Q: What does transition-state theory on optB88-vdW//r²SCAN+rVV10 give for the reaction [C4H9O3P]H* + MoO2Cl2 → [C4H9O3P]MoOCl2(OH)* at a full inhibitor layer of butylphosphonic acid (bound by BuPO3H2 → PC4H10O3* + ½ H2; 5.4 per nm²) on bare Co(0001) slab (1.47 nm² cell, gas at 10 Pa) (remark: not checked against measurements; a higher saddle may lie on the way; an unconfirmed saddle; with estimated vibrations)?
A: The log10 of the forward rate constant from the adsorbed state (s⁻¹) at 400 °C is -6.2.

Task: estimate the transition-state theory on ωB97M-V//r²SCAN+rVV10 result for the reaction O-H* + HfCp(NMe2)3 → O-Hf(C5H5)(NMe2)2* + HNMe2 (HfCp(NMe2)3 = (cyclopentadienyl)tris(dimethylamido)hafnium) at a full inhibitor layer of octylphosphonic acid (bound by OctPO3H2 + OH* → PC8H17O3* + H* + H2O; 5.0 per nm²), less one molecule per cell, on amorphous HfO2 with 6.7 OH per nm² (1.19 nm² cell, gas at 10 Pa) (remark: not checked against measurements; from a constrained structure, not a true saddle; one patch of a glass that a learned potential made; the reference layer relaxed to a lower form; with estimated vibrations).
Answer: log10 of the forward rate constant from the adsorbed state (s⁻¹) at 250 °C -62.1

Q: What does transition-state theory on optB88-vdW//r²SCAN+rVV10 give for the reaction Ir(MeCp)(chd) → Ir(MeCp)* + chd* (Ir(MeCp)(chd) = (1,3-cyclohexadiene)(methylcyclopentadienyl)iridium) on bare Ru(0001) slab (1.01 nm² cell, gas at 10 Pa) (remark: r2SCAN+rVV10 missed its lab check on sticking probabilities; crowded by its periodic images; the adsorbed molecule has a nearly broken bond; the saddle covers only part of the step; with estimated vibrations)?
A: The log10 of the forward rate constant from the adsorbed state (s⁻¹) at 250 °C is 3.1.

Q: What does transition-state theory on rev-vdW-DF2//r²SCAN+rVV10 give for the reaction [C4H7O2]* + Ru(tmm)(CO)3 → [C4H7O2]Ru(tmm)(CO)2* + CO (Ru(tmm)(CO)3 = tricarbonyl(trimethylenemethane)ruthenium) at a full inhibitor layer of butanoic acid (bound by nPrCOOH → C4H7O2* + ½ H2; 5.6 per nm²) on TiN (100), bare (1.78 nm² cell, gas at 10 Pa) (remark: not checked against measurements; from a constrained structure, not a true saddle; its electronic state is in doubt; with estimated vibrations)?
A: The log10 of the forward rate constant from the adsorbed state (s⁻¹) at 250 °C is -62.0.

Q: What does transition-state theory on optB88-vdW//r²SCAN+rVV10 give for the reaction RuCp2 → C10H9Ru* + H* (by C-H scission, with the H going to the surface's O; RuCp2 = bis(cyclopentadienyl)ruthenium) on Mo(110), with half a layer of O in threefold hollows (2×1) (1.12 nm² cell, gas at 10 Pa) (remark: r2SCAN+rVV10 missed its lab check on sticking probabilities; with estimated vibrations)?
A: The log10 of the forward rate constant from the adsorbed state (s⁻¹) at 250 °C is 6.9.

Q: What does transition-state theory on optB88-vdW//r²SCAN+rVV10 give for the reaction Si-H* + Hf(MeCp)2Me(OMe) → Si-Me* + HfH(MeCp)2(OMe) (Hf(MeCp)2Me(OMe) = methoxo(methyl)bis(methylcyclopentadienyl)hafnium) on H-passivated Si(110) with a single H bonded to every outermost Si atom (1.25 nm² cell, gas at 10 Pa) (remark: r2SCAN+rVV10 missed its lab check on sticking probabilities; with estimated vibrations)?
A: The log10 of the forward rate constant from the adsorbed state (s⁻¹) at 250 °C is -8.2.

Task: estimate the transition-state theory on rev-vdW-DF2//r²SCAN+rVV10 result for the reaction [C7H5O2]* + Hf(NMe2)4 → NMe2* + [C7H5O2]Hf(NMe2)3* (Hf(NMe2)4 = tetrakis(dimethylamido)hafnium) at a full inhibitor layer of benzoic acid (bound by PhCOOH → C7H5O2* + ½ H2; 2.0 per nm²) on bare W(110) slab (1.48 nm² cell, gas at 10 Pa) (remark: not checked against measurements; with estimated vibrations).
Answer: log10 of the forward rate constant from the adsorbed state (s⁻¹) at 250 °C -15.0

Q: What does transition-state theory on optB88-vdW//r²SCAN+rVV10 give for the reaction [C4H9S]* + Ru(tmm)(CO)3 → [C4H9S]Ru(tmm)(CO)2* + CO (Ru(tmm)(CO)3 = tricarbonyl(trimethylenemethane)ruthenium) at a full inhibitor layer of butanethiol (bound by BuSH → C4H9S* + ½ H2; 6.1 per nm²), less one molecule per cell, on bare Cu(111) slab (1.48 nm² cell, gas at 10 Pa) (remark: not checked against measurements; a higher saddle may lie on the way; from a constrained structure, not a true saddle; with estimated vibrations)?
A: The log10 of the forward rate constant from the adsorbed state (s⁻¹) at 250 °C is -15.3 and the log10 of the reactive sticking probability at 250 °C is -26.6.

Task: estimate the transition-state theory on ωB97M-V//r²SCAN+rVV10 result for the reaction MoOCl3* + H2 → MoHCl3(OH)* on amorphous TiO2 (4.1 OH per nm²) that has undergone O-H* + MoOCl4 → O-MoOCl3* + HCl (1.46 nm² cell, gas at 10 Pa) (remark: not checked against measurements; one patch of a glass that a learned potential made; with estimated vibrations).
Answer: log10 of the forward rate constant from the adsorbed state (s⁻¹) at 250 °C -7.1

Q: What does transition-state theory on optB88-vdW//r²SCAN+rVV10 give for the reaction MoCl5 → MoCl4* + Cl* at a full inhibitor layer of 3-hexyne (bound by hexyne + H* → C6H11*; 2.7 per nm²), less one molecule per cell, on model native oxide of W: a-WO3, 4.1 OH nm⁻² (1.46 nm² cell, gas at 10 Pa) (remark: not checked against measurements; one patch of a glass that a learned potential made; with estimated vibrations)?
A: The log10 of the forward rate constant from the adsorbed state (s⁻¹) at 400 °C is 6.4.

Q: What does transition-state theory on rev-vdW-DF2//r²SCAN+rVV10 give for the reaction O-[C3H9Si]* + HfCl4 → O-HfCl3* + [C3H9Si]Cl at a full inhibitor layer of (dimethylamino)trimethylsilane (bound by SiMe3(NMe2) + H* → SiC3H9* + C2H7N; 2.8 per nm²), less one molecule per cell, on wurtzite ZnO(0001) surface hydroxylated with 5.6 OH/nm² at bridging sites (1.44 nm² cell, gas at 10 Pa) (remark: not checked against measurements; an unconfirmed saddle; the polar slab has an unscreened field; with estimated vibrations)?
A: The log10 of the forward rate constant from the adsorbed state (s⁻¹) at 250 °C is -9.7.

Task: estimate the transition-state theory on HSE06-D3(BJ)//r²SCAN+rVV10 result for the reaction Mo(PhEt)(PhEt·H)* + H2 → Mo(PhEt·H)(H2)* + PhEt (with the co-reactant's H-H bond parted) on β-Si3N4(0001) with 6.0 OH and 6.0 NH per nm², carrying the product of O-H* + Mo(PhEt)2 → O-Mo(PhEt)(PhEt·H)* (1.50 nm² cell, gas at 10 Pa) (remark: not checked against measurements; a lower path may exist; from a constrained structure, not a true saddle; the products lie above the transition state; the reference surface relaxed to a lower form; the slab has a lower form; the surface rearranged as it relaxed; with estimated vibrations).
Answer: log10 of the forward rate constant from the adsorbed state (s⁻¹) at 250 °C 1.5

Task: estimate the transition-state theory on ωB97M-V//r²SCAN+rVV10 result for the reaction N-H* + HfCp(NMe2)3 → N-Hf(NMe2)3* + CpH (HfCp(NMe2)3 = (cyclopentadienyl)tris(dimethylamido)hafnium) on (101)-oriented α-cristobalite SiO2 capped with 4.9 NH2 per nm² of surface (1.63 nm² cell, gas at 10 Pa) (remark: r2SCAN+rVV10 missed its lab check on sticking probabilities; a higher saddle may lie on the way; a lower path may exist; the slab has a lower form; the surface is metastable, as it has a lower form; with estimated vibrations).
Answer: log10 of the forward rate constant from the adsorbed state (s⁻¹) at 250 °C -6.8

Q: What does transition-state theory on rev-vdW-DF2//r²SCAN+rVV10 give for the reaction MoOCl3* + H2 → MoHCl3(OH)* on amorphous Ta2O5 with 4.7 OH per nm², carrying the product of O-H* + MoOCl4 → O-MoOCl3* + HCl (1.27 nm² cell, gas at 10 Pa) (remark: not checked against measurements; one patch of a glass that a learned potential made; the precursor's own reaction is doubtful; the slab has a lower form; with estimated vibrations)?
A: The log10 of the forward rate constant from the adsorbed state (s⁻¹) at 250 °C is -7.4.

Q: What does transition-state theory on optB88-vdW//r²SCAN+rVV10 give for the reaction O-H* + RuCpEt(CO)2 → O-Ru(C5H5)(CO)2* + C2H6 (RuCpEt(CO)2 = dicarbonyl(cyclopentadienyl)(ethyl)ruthenium) on Co native oxide surface model: wurtzite CoO(0001), 5.7 OH/nm², all bridging (1.40 nm² cell, gas at 10 Pa) (remark: r2SCAN+rVV10 missed its lab check on sticking probabilities; this method nearly closes the oxide's gap; with estimated vibrations)?
A: The log10 of the forward rate constant from the adsorbed state (s⁻¹) at 250 °C is -2.7.

Task: estimate the transition-state theory on optB88-vdW//r²SCAN+rVV10 result for the reaction MoCl5 → MoCl4* + Cl* (opening one of the surface's Si-Ge bonds) on OH/H-terminated Si0.5Ge0.5(100) (Si-OH and Ge-H on every dimer, alternating from side to side along the row) (1.22 nm² cell, gas at 10 Pa) (remark: r2SCAN+rVV10 missed its lab check on sticking probabilities; one random arrangement of the alloy; with estimated vibrations).
Answer: log10 of the forward rate constant from the adsorbed state (s⁻¹) at 250 °C 2.0